First-principles data

S at the coincidence interface of Cu(111) with Ta-terminated WC-type TaN(0001), one solute atom per 0.66 nm², matched at 4:3 surface cells, rotated by 30°, TaN strained by -0.6% and -0.6% / r2SCAN (remark: not checked against measurements; an idealized interface, with no sites tried inside the TaN) / ΔE_seg for the most stable segregation site, bulk Cu substitutional reference (negative = attractive) -1.02 eV
molybdenum [No. 229], substrate-free layer, 0.67 nm thick, parallel to the (110) plane, 3 atomic layers, with 7.1 Cl atoms/nm² adsorbed in an ordered layer on the top face / RPBE on rescaled r2SCAN geometries (remark: not checked against measurements; the adsorbed atoms are so close that they probably repel and overlap) / energy of adsorption per chlorine atom from 1/2 Cl2, negative when bound, neglecting zero-point vibrations -2.32 eV